First-principles data

Au7Ca3Pd2 (R-3m) was studied in r2SCAN, where its ε_2^inter(0.5 eV) equals 108, its ε_2^inter(0.75 eV) equals 48, its ε_2^inter(1 eV) equals 30, its ε_2^inter(1.25 eV) equals 18, its ε_2^inter(1.5 eV) equals 15 and its ε_2^inter(2 eV) equals 11.

Within r2SCAN+U, Cu3FeNa4O8 (R-3m) is found to have an electric field gradient V_zz at Cu of 0.87 ×10²¹ V/m², a Cu quadrupolar asymmetry parameter η_Q of 0.78, a Cu quadrupolar coupling constant C_Q (absolute value) of 4.64 MHz, a frequency of the uppermost Cu NQR line of 2.54 MHz, an electric field gradient V_zz at Fe of 2.55 ×10²¹ V/m² and a Fe quadrupolar asymmetry parameter η_Q of 0.00.